{"formula": "gas-phase dissociative electron attachment e⁻ + InCl2(OSiMe3) → InCl2⁻ + OSiMe3", "xc": "r2SCAN-D4//ωB97X-D3(BJ)", "remark": "not checked against measurements", "thermochemical threshold at 0 K [eV]": 0.26}